At the DFT (r2SCAN) level, CuV2O6 (P-1) shows a density of 3.93 g/cm³, an energy above competing phases of -14 meV/atom and a cohesive energy of 5.49 eV/atom.

In experiments on AuCl (I41/amd), the density is 7.6 g/cm³ and the cohesive energy is 526 kJ/mol (heats of formation). At the r2SCAN+rVV10 level, AuCl (Cmcm, #63) shows a density of 8.12 g/cm³, an energy above competing phases of 57 meV/atom and a cohesive energy of 2.82 eV/atom.

According to DFT (r2SCAN), cubic perovskite BaRuO3 has a density of 7.35 g/cm³, an energy above competing phases of 28 meV/atom, a cohesive energy of 5.39 eV/atom and a states at Fermi level of 0.25 per eV per atom.

At the r2SCAN+rVV10 level, TlYZrS6 (C2/m) shows a density of 4.63 g/cm³ and a cohesive energy of 4.87 eV/atom.

According to r2SCAN+rVV10, TiTaO4 (C2/m, #12) has a density of 7.24 g/cm³, an energy above competing phases of -12 meV/atom, a cohesive energy of 7.30 eV/atom and a states at Fermi level of 0.23 per eV per atom.

At the r2SCAN+U level, LaFeO4 (Cmc21, #36) shows a density of 6.01 g/cm³ and a states at Fermi level of 0.276 per eV per atom.

According to DFT (PBE), ReCoB (Pnma) has a density of 14.19 g/cm³, an energy above competing phases of 2 meV/atom, a cohesive energy of 6.65 eV/atom and a states at Fermi level of 0.67 per eV per atom.

Measurements on BN (cubic, F-43m) find a density of 3.49 g/cm³ (polycrystal, compact pressed at 2440 C, no residual graphitic BN, water immersion). Measurements on BN (phase not stated) find a cohesive energy of 6.68 eV per atom (bulk 3D crystal). According to DFT (r2SCAN), BN (P-6m2, #187) has a density of 0.99 g/cm³, a cohesive energy of 6.66 eV/atom and a states at Fermi level of 0.029 per eV per atom.

At the DFT (PBE) level, Fe4Co3O2 (I4/mmm, #139) shows a density of 7.39 g/cm³, an energy above competing phases of 145 meV/atom, a cohesive energy of 4.93 eV/atom and a states at Fermi level of 0.81 per eV per atom.

At the DFT (PBE) level, B3O4Cl (Fdd2, #43) shows a density of 1.80 g/cm³, an energy above competing phases of 6 meV/atom and a cohesive energy of 6.22 eV/atom.

According to DFT (PBE), CrSCl (P1, #1) has a density of 3.23 g/cm³, an energy above competing phases of 36 meV/atom and a cohesive energy of 3.77 eV/atom.

According to DFT (PBE), Sc4SiSb2 (I4/mcm, #140) has a density of 4.67 g/cm³, a cohesive energy of 4.57 eV/atom and a states at Fermi level of 1.19 per eV per atom.

At the DFT (r2SCAN) level, MnPdGe (Pnma) shows a density of 8.43 g/cm³, an energy above competing phases of 22 meV/atom, a cohesive energy of 4.12 eV/atom and a states at Fermi level of 0.41 per eV per atom.

According to DFT (r2SCAN), NaIrIn4 (Fmmm, #69) has a density of 7.89 g/cm³, an energy above competing phases of 74 meV/atom, a cohesive energy of 3.16 eV/atom and a states at Fermi level of 0.41 per eV per atom.

When LaNi5 (P6/mmm) is measured, the density is 8.27 g/cm³ (CaCu5 type, calculated from unit cell). At the DFT (r2SCAN) level, CaCu5-type LaNi5 shows a density of 8.56 g/cm³, an energy above competing phases of -42 meV/atom, a cohesive energy of 4.77 eV/atom and a states at Fermi level of 0.70 per eV per atom.

According to DFT (r2SCAN), KLi2As (Pmmn, #59) has a density of 2.28 g/cm³, an energy above competing phases of -11 meV/atom and a cohesive energy of 2.44 eV/atom.